formula; system; method; remark; Et − Ev (+1/0), 4H-SiC [eV]
interstitial H near the interface of nitrided SiO2 on 4H-SiC(11-20); 1.5 Å into the 4H-SiC from interface 2, bonded to 1 N at charge +1, bonded to 2 Si at charge -1; r2SCAN; "one site in one model; a metastable level in HSE06; the same calculation in HSE06 missed its lab check"; 1.42